With SCAN, we obtain for PtVTe4 (P2/m) (at 6 gigapascals) a net moment of 0.30 μB per atom.

Calculations on VWO4 (P21/c) (ferromagnetic (001) planes stacked antiferromagnetically) with r2SCAN yield a net moment of 0.00 μB per atom.

With AM05, we obtain for NiLiP2O7 (C2) a net moment of 0.09 μB per atom.

Calculations on Pb2TiTaO6 (P4/mmm) (+0.8% uniaxial strain along [110]) with PBE (remark: doubtful) yield a net moment of 0.06 μB per atom.